Simulation summary

- gaseous SiH2(NHMe2), name: (dimethylamine)dihydridosilicon: r2SCAN-D4//ωB97X-D3(BJ) (remark: not checked against measurements; the ion is at best metastable; a dipole-bound anion wouldn't show in this basis) adiabatic electron affinity (anion is a weakly bound complex of fragments) 0.19 eV
- gaseous Ta(SiCl3)Cl3, name: trichloro(trichlorosilyl)tantalum: ωB97M-V//ωB97X-D3(BJ) (remark: not checked against measurements) EA_ad 2.76 eV
- gaseous Ir(Me-amd)2, name: bis(N,N'-dimethylacetamidinato)iridium: PBE0-D3(BJ)//ωB97X-D3(BJ) (remark: not checked against measurements; more diffuse functions might bind the anion more) EA_ad 0.05 eV, vertical detachment energy of the anion 0.16 eV
- gaseous TeMe(NHMe), name: methyl(methylamido)tellurium: r2SCAN-D4//ωB97X-D3(BJ) (remark: not checked against measurements; the ion is at best metastable) EA_ad 0.26 eV, vertical detachment energy of the anion 1.22 eV
- gaseous Cu(nacnac)(NH3), name: ammine(N,N'-dimethyl-2,4-pentanediiminato)copper: r2SCAN-D4//ωB97X-D3(BJ) (remark: not checked against measurements; the ion is at best metastable; a dipole-bound anion wouldn't show in this basis) adiabatic electron affinity (anion is a weakly bound complex of fragments) -0.48 eV
- gaseous Zn(NMe2)2, name: bis(dimethylamido)zinc: PBE0-D3(BJ)//ωB97X-D3(BJ) (remark: not checked against measurements; the ion is at best metastable) EA_ad 0.05 eV, vertical detachment energy of the anion 1.08 eV
- gaseous Ni(vtms)(CO), name: carbonyl(vinyltrimethylsilane)nickel: ωB97M-V//ωB97X-D3(BJ) (remark: not checked against measurements) EA_ad 0.61 eV
- gaseous InH3(PMe3), name: trihydrido(trimethylphosphine)indium: r2SCAN-D4//ωB97X-D3(BJ) (remark: not checked against measurements; the ion is at best metastable; a dipole-bound anion wouldn't show in this basis) adiabatic electron affinity (anion is a weakly bound complex of fragments) -0.01 eV
- gaseous VCl2(NCO), name: dichloro(isocyanato)vanadium: ωB97M-V//ωB97X-D3(BJ) (remark: not checked against measurements) EA_ad 3.10 eV
- gaseous CuCp(C2H4), name: (cyclopentadienyl)(ethylene)copper: r2SCAN-D4//ωB97X-D3(BJ) (remark: not checked against measurements; the ion is at best metastable; a dipole-bound anion wouldn't show in this basis) adiabatic electron affinity (AEA) for forming the rearranged anion -0.20 eV
- gaseous SiHEt2, name: diethylhydridosilicon: PBE0-D3(BJ)//ωB97X-D3(BJ) (remark: this method's mean absolute error is over its lab check's limit) EA_ad 0.91 eV
- gaseous CH2FCF3, name: 1,1,1,2-tetrafluoroethane: PBE0-D3(BJ)//ωB97X-D3(BJ) (remark: not checked against measurements; the ion is at best metastable) AEA to a markedly elongated anion structure -0.55 eV, VDE at the anion's greatly elongated equilibrium geometry 2.80 eV
- gaseous LuBr, name: lutetium monobromide: PBE0-D3(BJ)//ωB97X-D3(BJ) (remark: not checked against measurements; includes a large, rough spin-orbit shift; more diffuse functions might bind the anion more) EA_ad 0.50 eV, vertical detachment energy of the anion 0.51 eV
- gaseous Ru(C6H6), name: (benzene)ruthenium: ωB97M-V//ωB97X-D3(BJ) (remark: not checked against measurements; unsure, as CCSD(T) disagrees) EA_ad 0.26 eV
- gaseous Mn(OAc)2, name: bis(acetato)manganese: r2SCAN-D4//ωB97X-D3(BJ) (remark: not checked against measurements; a ground state's spin is unsure) EA_ad 0.40 eV, vertical detachment energy of the anion 1.56 eV
- gaseous SiHFBrI, name: bromofluoroiodosilane: PBE0-D3(BJ)//ωB97X-D3(BJ) (remark: not checked against measurements) EA_ad 1.05 eV, vertical detachment energy of the anion 2.67 eV
- gaseous TiCp(NMe2), name: (cyclopentadienyl)(dimethylamido)titanium: PBE0-D3(BJ)//ωB97X-D3(BJ) (remark: not checked against measurements; a ground state's spin is unsure; more diffuse functions might bind the anion more) EA_ad 0.22 eV, vertical detachment energy of the anion 0.29 eV
- gaseous SiH(NiPr2), name: (diisopropylamido)hydridosilicon: ωB97M-V//ωB97X-D3(BJ) (remark: not checked against measurements; more diffuse functions might bind the anion more) EA_ad 0.00 eV, vertical detachment energy of the anion 0.06 eV
- gaseous RuF5, name: ruthenium pentafluoride: B2GP-PLYP-D3(BJ)//ωB97X-D3(BJ) (remark: not checked against measurements; a ground state's spin is unsure) EA_ad 4.63 eV
- gaseous SeMe(vinyl), name: methyl(vinyl)selenium: r2SCAN-D4//ωB97X-D3(BJ) (remark: not checked against measurements; the ion is at best metastable) adiabatic electron affinity (anion is a weakly bound complex of fragments) -0.25 eV, vertical electron detachment energy of the weakly bound anionic fragment complex 2.17 eV
- gaseous SnCl3(NHMe2), name: trichloro(dimethylamine)tin: ωB97M-V//ωB97X-D3(BJ) (remark: not checked against measurements) EA_ad 3.40 eV
- gaseous Ni(CO)3(N2), name: tricarbonyl(dinitrogen)nickel: PBE0-D3(BJ)//ωB97X-D3(BJ) (remark: not checked against measurements) adiabatic electron affinity (anion is a weakly bound complex of fragments) 1.00 eV, vertical electron detachment energy of the weakly bound anionic fragment complex 1.34 eV
- gaseous SiCl(NH2)3, name: triaminochlorosilane: B2GP-PLYP-D3(BJ)//ωB97X-D3(BJ) (remark: not checked against measurements; the ion is at best metastable) adiabatic electron affinity (anion is a weakly bound complex of fragments) -0.87 eV, vertical electron detachment energy of the weakly bound anionic fragment complex 3.11 eV
- gaseous CF3C≡CH, name: 3,3,3-trifluoropropyne: ωB97M-V//ωB97X-D3(BJ) (remark: the ion is at best metastable) EA_ad -0.13 eV